Simulation summary

With r2SCAN meta-GGA, we obtain for Te-doped 3C-SiC (F-43m, 4.5×10²⁰ cm⁻³, 0.926% of Si sites substituted) (ordered doping, neutral -43m-symmetry centers, lattice parameters constrained to those of the undoped r2SCAN crystal) (remark: not checked against measurements) a mean NN distance d_NN of Te of 2.051 angstrom, an off-site displacement of the tellurium atom of 0.00 angstrom and an average distance from the original host atom to its nearest neighbors before substitution of 1.887 angstrom.
Calculations on InP (space group F-43m) doped with 7.3×10²⁰ cm⁻³ Te occupying 3.7% of the P sublattice (dopants: neutral and periodic, lattice: undoped r2SCAN+rVV10, site symmetry: -43m) with r2SCAN meta-GGA (remark: not checked against measurements) yield a mean NN distance d_NN of Te of 2.830 angstrom, an off-site displacement of the tellurium atom of 0.00 angstrom and an average distance from the original host atom to its nearest neighbors before substitution of 2.549 angstrom.
Calculations on Te-doped Si3Ge (P-4m2, 1.5×10²¹ cm⁻³, 4.17% of Si sites substituted) (ordered alloy, periodic array of neutral dopants, site beside 2 Si and 2 Ge, at the undoped r2SCAN lattice, site symmetry mm2) with r2SCAN meta-GGA (remark: not checked against measurements; another form is close in energy, and other methods may prefer it) yield a mean NN distance d_NN of Te of 2.688 angstrom, a minimum nearest-neighbour distance of Te of 2.649 angstrom, a max. Te NN distance of 2.727 angstrom, an off-site displacement of the tellurium atom of 0.01 angstrom and an average distance from the original host atom to its nearest neighbors before substitution of 2.379 angstrom.
Calculations on InP (F-43m) with Te on 3.12% of the P sites (6.1×10²⁰ cm⁻³) (periodic array of neutral dopants, at the undoped r2SCAN+rVV10 lattice, site symmetry -43m) with r2SCAN meta-GGA (remark: not checked against measurements) yield a mean NN distance d_NN of Te of 2.843 angstrom, an off-site displacement of the tellurium atom of 0.00 angstrom and an average distance from the original host atom to its nearest neighbors before substitution of 2.549 angstrom.
Calculations on Si (Fd-3m) doped with 1.85 at.% substitutional Te (9.2×10²⁰ cm⁻³) (ordered doping, neutral -43m-symmetry centers, lattice parameters constrained to those of the undoped r2SCAN crystal) with r2SCAN meta-GGA (remark: not checked against measurements) yield a mean NN distance d_NN of Te of 2.633 angstrom, an off-site displacement of the tellurium atom of 0.00 angstrom and an average distance from the original host atom to its nearest neighbors before substitution of 2.357 angstrom.